LDA on r²SCAN+rVV10 geometries gives a free-standing (111) slab of polar orthorhombic (Pca21) HfO₂ with 5 cation layers (polar axis [001], (1×2) surface cell of 90 Å² with 1 × (OH⁻ adsorbed on the P+ surface, H⁺ on the P− surface)) (remark: not checked against measurements; includes the effect of the field from its faces' net charge) a surface excess energy per unit area relative to the parent crystal and gaseous H₂O at 0 K, averaged over both sides of 1.388 J m-2, a relative energy (references: bulk monoclinic P21/c and free H₂O, 0 K) of 437.8 meV per cation and a reaction energy ΔE per +/− charge pair deposited on the surfaces of the adsorbate-free slab, with H₂O as reactant (negative if downhill) of -3.146 eV.

PBEsol on r²SCAN+rVV10 geometries gives a free-standing (011) slab of polar orthorhombic (Pca21) ZrO₂ with 8 cation layers (polar axis along c, 1 HCl adsorbed on each surface per 38 Å² cell) (remark: not checked against measurements; includes the effect of the field from its faces' net charge; it may have no barrier to the lower form; only metastable) a surface excess energy per unit area relative to the parent crystal and gaseous HCl at 0 K, averaged over both sides of 0.683 J m-2 and a relative energy (references: bulk monoclinic P21/c and free HCl, 0 K) of 253.9 meV per cation.

LDA on r²SCAN+rVV10 geometries gives a free-standing (111) film of 5 cation layers cut from polar orthorhombic (Pca21) Hf0.5Zr0.5O2 (polar axis c, Hf and Zr in alternate planes, with 1 × (O added as a peroxide) on each face per 45 Å² cell) (remark: not checked against measurements; includes the effect of the field from its faces' net charge) a surface excess energy per unit area relative to the parent crystal and gaseous O₂ at 0 K, averaged over both sides of 1.509 J m-2, a relative energy (references: bulk monoclinic P21/c and free O₂, 0 K) of 470.9 meV per cation and a ΔE per O added as peroxide (from bare film + O₂, ΔE < 0 favourable) of -0.229 eV.